DFT results

DySBr (Pmmn), (0 1 3) surface, Br-terminated, with Dy, Br, 2 S, Dy and Br beneath, from the bulk band edges by r²SCAN+rVV10 (remark: 4f levels left out) -> conduction band minimum below the vacuum level 3.8 eV
InMoO4 (indium molybdenum oxide) (P-3m1), (10-12) surface, O-terminated, with O beneath, from the bulk band edges by HSE06 -> conduction band minimum below the vacuum level 3.3 eV
rhodium(III) fluoride (R-3c), (10-10) surface, RhF3-terminated, with RhF3 beneath, from the bulk band edges by r2SCAN -> conduction band minimum below the vacuum level 5.4 eV
LiErSe2 (lithium erbium selenide) (R-3m), (10-17) surface, terminated by half a layer of Li, with Se beneath, from the bulk band edges by HSE06 (remark: 4f levels left out) -> conduction band minimum below the vacuum level 3.1 eV